DFT (r2SCAN) run on Al₂Cs₂Sb₂O₇ (space group P3̄m1, no. 164) finished: maximum phonon frequency = 1036 cm-1, highest LO phonon frequency at Γ = 1036 cm-1, mean phonon frequency = 346 cm-1, Debye temp. (from avg. phonon frequency) = 663 K, widest gap in the phonon density of states = 186 cm-1, zero-point vibrational energy = 64.3 meV per atom
DFT (r2SCAN) run on ordered CdGeAs₀.₅P₁.₅ (space group C2, no. 5) (remark: without LO-TO splitting) finished: ω_max(Γ) = 375 cm-1